DFT results

crystal, space group, system, method, result, measured
ScTaO4, Cmmm, +2% uniaxial strain along [010], PBEsol, calculated VBM–CBM gap 2.6 eV, -
rhombohedral Y2Ru3Ag, No. 166, -, PET-OMat-S (machine-learned potential), formation enthalpy -0.2 eV/atom, -
orthorhombic BaAu, No. 62, -, SCAN, electronic density of states near the Fermi level (within about 0.2 eV) 0.634 states/eV per atom, -
CuAu-ordered Ga2PAs, No. 115, +1% biaxial strain in the (001) plane, GW (G₀W₀@PBE), calculated VBM–CBM gap 1.5 eV, "unstrained GaP0.5As0.5 (alloy, F-43m): band gap = 2.05 eV"
trigonal Na3CrCl6, No. 163, -, PBEsol, total magnetic moment per atom 0.3 μB per atom, -
orthorhombic ScInSi2O7, No. 74, -, r2SCAN, conduction-band effective mass 0.49 mₑ, -
tetragonal Ga4P3Bi, No. 121, -, HSE06, formation enthalpy -0.3 eV/atom, -
monoclinic La4OsRhFe2Si8, No. 8, +0.5% biaxial strain in the (001) plane, PET-OMat-S (machine-learned potential), E_strained − E_unstrained 0.628 meV/atom; average in-plane stress (σxx + σyy)/2 (tensile > 0) 1.071 GPa, -